First-principles data

formula & case & method & result \\
\hline
2H-MoTe2 & substitutional La on the Mo site (LaMo) & HSE06 & nearest-neighbour La–Te distance, charge state -3 2.99 angstrom; off-center displacement of La (charge state -3) 0.02 angstrom \\
Ge-I & interstitial Ti (Ti_i), at the measured lattice, charge +1, spin 3/2, about Td symmetry, nucleus: Ge with 4 Ge at 2.44 to 2.45 Å, 4.71 Å from the atom with the most spin, mean of 12 alike & r²SCAN on HSE06 geometries & local spin population from Voronoi analysis 0.003 electrons \\